Calculated properties

compound  space group  functional  remark  result
Al₇Cu₅Np  Imm2  r2SCAN  -  product of resistivity and electron mean free path along the least favourable axis 28.5 ×10⁻¹⁶ Ω m²
Ag₂Rb₃CsAs₂  Pm  r2SCAN+rVV10  -  electron occupation of the 4s subshell per arsenic atom 1.8; occupied As 4s band centre relative to the VBM -9.50 eV; electron occupation of the 4p subshell per arsenic atom 4.6; occupied As 4p band centre relative to the VBM -1.00 eV
(NH₄)₂C₄N₁₂  C2/m  r2SCAN+rVV10 shifted to the HSE06 gap  -  E_onset (direct absorption, α = 1/μm) 3.27 eV; computed absorption edge offset above E_g 0.06 eV; E_onset (direct absorption, α = 10/μm) 4.12 eV; linear absorption coefficient (direct transitions, 589 nm) 0.00 per μm; limiting efficiency of a 0.5-micrometre-thick solar cell based on the direct absorption spectrum 0.6 %
SnIrV₆  Pm-3  r2SCAN  -  V_zz(V) 2.57 ×10²¹ V/m²; V quadrupolar asymmetry parameter η_Q 0.87; modulus of the vanadium nuclear quadrupole coupling e²Qq/h 3.24 MHz; highest nuclear quadrupole resonance frequency of vanadium 0.637 MHz; V_zz(Ir) 0.00 ×10²¹ V/m²; V_zz(Sn) 0.00 ×10²¹ V/m²
Rb₂ZrP₂O₈  P-3  r2SCAN  -  modulus of the zirconium nuclear quadrupole coupling e²Qq/h 5.61 MHz; highest nuclear quadrupole resonance frequency of zirconium 1.68 MHz; V_zz(P) -2.82 ×10²¹ V/m²; P quadrupolar asymmetry parameter η_Q 0.00
TiK₃Cl₆  P2₁/c  r2SCAN+U+rVV10  -  mean atoms-in-molecules (AIM) charge on K 0.87 e; mean atoms-in-molecules (AIM) charge on Ti 1.93 e; mean atoms-in-molecules (AIM) charge on Cl -0.76 e
Ta₅B₂As  I4/mcm  r2SCAN  metallic, and in good metals electrons carry most of the heat  Pugh's ductility index (B/G) 1.52; compressional wave velocity 5.69 km s⁻¹; shear sound velocity 3.37 km s⁻¹; v_m 3.74 km s⁻¹; Debye temperature 461 K; κ_min 1.2 W m-1 K-1
NbSiO4  I41/amd  r2SCAN  -  electron effective mass in the ab plane 4.4 m_e; electron mass parallel to the c-axis 1.8 m_e
luneburgite Mg₃[BPO₄(OH)₃]₂·6H₂O  -  r2SCAN+rVV10  -  electron occupation of the 1s subshell per hydrogen atom 0.4; occupied H 1s band centre relative to the VBM -6.63 eV; electron occupation of the 2p subshell per boron atom 1.1; occupied B 2p band centre relative to the VBM -5.63 eV; electron occupation of the 3p subshell per phosphorus atom 1.1; occupied P 3p band centre relative to the VBM -4.67 eV
Cs3Na2I5  Immm  HSE06  -  computed E_g^dir 4.74 eV; computed E_g (with SOC) 4.43 eV; computed minimum direct band gap with spin-orbit coupling 4.43 eV
Sn₂AlBa₂  Ibam  r2SCAN  -  modulus of rigidity 15.1 GPa; tensile modulus 38.8 GPa; Poisson's ratio 0.29; density ρ 4.78 g/cm3; bulk modulus (K) 30.2 GPa; universal elastic anisotropy index 0.54
Sn3Sb2Se6  P-3  r2SCAN+rVV10  -  V_zz(Sb) -18.2 ×10²¹ V/m²; Sb quadrupolar asymmetry parameter η_Q 0.00; modulus of the antimony nuclear quadrupole coupling e²Qq/h 238 MHz; highest nuclear quadrupole resonance frequency of antimony 71.5 MHz; V_zz(Se) -20.3 ×10²¹ V/m²; Se quadrupolar asymmetry parameter η_Q 1
U3Np2P2  C2/m  r2SCAN  -  Np-site μ_spin magnitude (incl. SOC) 0.76 μB
YHo₂DyN₄  P2/m  r2SCAN  -  volume per atom 14 A^3/atom
Ac₂LaNa₃Te₆  C2/m  r2SCAN+rVV10 shifted to the HSE06 gap  -  static refractive index n(0) 2.52; ε_∞ 6.33; refractive index at 589 nm 2.80; Δn (long-wavelength limit) 0.109; birefringence Δn at 589 nm 0.157; E_onset (direct absorption, α = 1/μm) 2.79 eV
Zn₃Sc₂Y₃  Immm  r2SCAN  -  reflectance at a wavelength of 450 nm 46 %; reflectance at a wavelength of 550 nm 50 %; reflectance at a wavelength of 633 nm 49 %; reflectance at a wavelength of 650 nm 50 %